## amorphous InGaZnO₄ generated with a cooling rate of 270 K/ps, In atom (bonded to 5 O at 2.02 to 2.23 Å), quenched sample no. 4, free of defects
LAK on r2SCAN geometries results
remark: such values missed their lab check, which had only other elements; a learned potential made the glass; the sign means little, as η is near 1
¹¹⁵In quadrupole coupling C_Q (eQV_zz/h): -195 MHz

## amorphous indium-gallium oxide (1:1 In:Ga), In atom (bonded to 6 O at 2.05 to 2.54 Å), quenched sample no. 1, free of defects
r2SCAN with semicore states results
remark: such values missed their lab check, which had only other elements; a learned potential made the glass
¹¹⁵In quadrupole coupling C_Q (eQV_zz/h): 324 MHz

## amorphous In2O3, In atom (bonded to 5 O at 2.06 to 2.21 Å), defect-free, quenched sample 3
DFT (r2SCAN) results
remark: such values missed their lab check, which had only other elements; a learned potential made the glass
¹¹⁵In quadrupole coupling C_Q (eQV_zz/h): -227 MHz
quadrupolar asymmetry parameter ηQ: 0.38

## a-InGaZnO (In:Ga:Zn = 4:1:1), In atom (neighbours O at 2.06, 2.08, 2.09, 2.23 and 2.24 Å; nearest metal Zn at 3.21 Å; 2.33 Å from the defect) at an O vacancy (charge +2; the missing O was bonded to 2 In, 1 Ga and 1 Zn; nearest metals Ga at 2.3 Å, In at 2.3 Å, In at 2.5 Å, Zn at 2.7 Å and In at 3.6 Å)
DFT (r2SCAN) results
remark: such values missed their lab check, which had only other elements; a learned potential made the glass; includes a lasting rearrangement of the glass
¹¹⁵In quadrupole coupling C_Q (eQV_zz/h): 290 MHz
quadrupolar asymmetry parameter ηQ: 0.45

## a-InGaZnO (In:Ga:Zn = 2:1:2), In atom (bonded to 4 O; to 5 O without the defect; 3.72 Å from the defect) at interstitial H (charge -1; as H on metal; nearest metals Ga at 1.7 Å, Ga at 1.8 Å, In at 2.7 Å, Zn at 3.0 Å and Ga at 3.3 Å)
LAK on r2SCAN geometries results
remark: such values missed their lab check, which had only other elements; a learned potential made the glass; usually not the lowest form at this charge
¹¹⁵In quadrupole coupling C_Q (eQV_zz/h): -187 MHz

## a-InGaZnO (In:Ga:Zn = 2:2:1), In atom (bonded to 6 O at 2.06 to 2.43 Å), quenched sample no. 6, free of defects
LAK on r2SCAN geometries results
remark: such values missed their lab check, which had only other elements; a learned potential made the glass
¹¹⁵In quadrupole coupling C_Q (eQV_zz/h): -275 MHz

## amorphous indium-zinc oxide (1:1 In:Zn), In atom (bonded to 5 O and 1 H; to 5 O without the defect; 2.04 Å from the defect) at interstitial H (charge -1; as H on metal; nearest metals In at 1.8 Å, In at 2.0 Å, In at 2.9 Å, In at 2.9 Å and In at 3.0 Å)
HSE06 on r2SCAN geometries results
remark: such values missed their lab check, which had only other elements; a learned potential made the glass; usually not the lowest form at this charge
¹¹⁵In quadrupole coupling C_Q (eQV_zz/h): 176 MHz

## a-InGaZnO (In:Ga:Zn = 1:1:2), In atom (bonded to 5 O at 2.03 to 2.27 Å), quenched sample no. 2, free of defects
DFT (r2SCAN) results
remark: such values missed their lab check, which had only other elements; a learned potential made the glass
¹¹⁵In quadrupole coupling C_Q (eQV_zz/h): 309 MHz
quadrupolar asymmetry parameter ηQ: 0.76

## a-InGaZnO (In:Ga:Zn = 5:1:6), In atom (with a share of the trapped electrons; neighbours O at 2.09, 2.12, 2.19 and 2.25 Å; nearest metal Zn at 3.02 Å; 2.27 Å from the defect) at an O vacancy (charge 0; the missing O was bonded to 2 In and 2 Zn; nearest metals Zn at 2.1 Å, In at 2.3 Å, Zn at 2.3 Å, In at 2.5 Å and Zn at 2.9 Å)
DFT (r2SCAN) results
remark: such values missed their lab check, which had only other elements; a learned potential made the glass; it may ionize in a larger cell
¹¹⁵In quadrupole coupling C_Q (eQV_zz/h): 214 MHz
quadrupolar asymmetry parameter ηQ: 0.73

## a-InGaZnO (In:Ga:Zn = 10:1:1), In atom (bonded to 5 O at 2.00 to 2.27 Å), quenched sample no. 2, free of defects
HSE06 on r2SCAN geometries results
remark: such values missed their lab check, which had only other elements; a learned potential made the glass; the sign means little, as η is near 1
¹¹⁵In quadrupole coupling C_Q (eQV_zz/h): -171 MHz

## amorphous indium-zinc oxide (5:1 In:Zn), In atom (bonded to 5 O; 3.23 Å from the defect) at an O vacancy holding two H (charge +2; as one H on metal and a hydroxyl; the missing O was bonded to 3 In; nearest metals In at 2.1 Å, In at 2.1 Å, In at 2.3 Å, In at 3.4 Å and In at 3.6 Å)
LAK on r2SCAN geometries results
remark: such values missed their lab check, which had only other elements; a learned potential made the glass; includes a lasting rearrangement of the glass
¹¹⁵In quadrupole coupling C_Q (eQV_zz/h): 152 MHz

## amorphous In-Ga-Zn oxide (In:Ga:Zn = 3:1:2), In atom (bonded to 5 O at 2.04 to 2.26 Å), defect-free, quenched sample 6
HSE06 on r2SCAN geometries results
remark: such values missed their lab check, which had only other elements; a learned potential made the glass
¹¹⁵In quadrupole coupling C_Q (eQV_zz/h): 172 MHz

## a-InGaZnO (In:Ga:Zn = 3:1:1), In atom (bonded to 5 O; 3.67 Å from the defect) at an O vacancy (charge 0; the missing O was bonded to 2 In and 1 Zn; nearest metals In at 1.3 Å, In at 2.2 Å, Zn at 2.8 Å, Ga at 3.2 Å and In at 3.5 Å)
HSE06 on r2SCAN geometries results
remark: such values missed their lab check, which had only other elements; a learned potential made the glass; includes a lasting rearrangement of the glass
¹¹⁵In quadrupole coupling C_Q (eQV_zz/h): -291 MHz

## amorphous indium-gallium oxide (3:1 In:Ga), In atom (bonded to 6 O; 3.10 Å from the defect) at an O vacancy holding one H (charge +1; as H on metal; the missing O was bonded to 1 In and 2 Ga; nearest metals Ga at 1.8 Å, Ga at 2.2 Å, In at 2.3 Å, In at 3.2 Å and Ga at 3.2 Å)
LAK on r2SCAN geometries results
remark: such values missed their lab check, which had only other elements; a learned potential made the glass
¹¹⁵In quadrupole coupling C_Q (eQV_zz/h): -289 MHz

## amorphous In-Ga-Zn oxide (In:Ga:Zn = 2:1:1), In atom (bonded to 5 O at 2.03 to 2.47 Å), defect-free, quenched sample 1
LAK on r2SCAN geometries results
remark: such values missed their lab check, which had only other elements; a learned potential made the glass
¹¹⁵In quadrupole coupling C_Q (eQV_zz/h): -312 MHz

## a-InGaZnO (In:Ga:Zn = 1:4:1), In atom (bonded to 5 O; 3.96 Å from the defect) at an O vacancy (charge +2; the missing O was bonded to 1 In and 2 Ga; nearest metals Ga at 2.1 Å, Ga at 2.3 Å, Ga at 2.5 Å, In at 2.9 Å and Ga at 2.9 Å)
HSE06 on r2SCAN geometries results
remark: such values missed their lab check, which had only other elements; a learned potential made the glass
¹¹⁵In quadrupole coupling C_Q (eQV_zz/h): -254 MHz

## a-InGaZnO (In:Ga:Zn = 5:1:3), In atom (bonded to 6 O; 3.83 Å from the defect) at an O vacancy (charge 0; the missing O was bonded to 2 In, 1 Ga and 1 Zn; nearest metals In at 1.6 Å, In at 2.0 Å, Zn at 2.5 Å, Ga at 2.8 Å and Zn at 3.6 Å)
HSE06 on r2SCAN geometries results
remark: such values missed their lab check, which had only other elements; a learned potential made the glass; the sign means little, as η is near 1
¹¹⁵In quadrupole coupling C_Q (eQV_zz/h): 139 MHz